Formula	Space group	Case	Functional	Remark	Result
In2AlP2As	P3m1	Te_As center, 1 out of 4	SevenNet-0+D3(BJ) (machine-learned potential)	-	substitution energy 0.19 eV
magnesium dioxide (MgO2)	R-3m	(11-20) surface plane, 6.3 Å thick layer	r2SCAN meta-GGA	doubtful: it includes the strain energy of another functional's geometry	surface energy 1.60 J/m2
ordered Ga0.4Al0.6As	Cm	-	r2SCAN meta-GGA	-	hole mass (harmonic mean over directions) 0.197 m_e
glaserite-type K1.5Na0.5SeO4	P-3m1	vanadium at the selenium position, 1 out of 6	r2SCAN+D3(BJ)-ATM	-	net spin moment of the cell 1 μB; largest spin moment on one atom 0.389 μB
Mg3O2Se	P-3m1	F_O center, 1 out of 8	DFT (PBEsol)	-	calculated gap between filled and empty levels 0.000 eV
Al2GeSiO7	Cm	Fe_Si center, 1 out of 4	r2SCAN meta-GGA	-	net spin moment of the cell 4 μB; largest spin moment on one atom 2.834 μB
intermetallic Fe3Co	Cmmm	(010) surface plane, 4.0 Å thick layer	DFT (PBEsol)	-	mean distance to the nearest neighbour 2.356 Å; distance between the film's outermost nuclei 1.942 Å; shortest distance between two atoms 2.291 Å
ordered In0.25Ga0.5Sc0.25N	P3m1	(11-20) surface plane, 6.7 Å thick layer	DFT-LDA	-	ionization energy 5.23 eV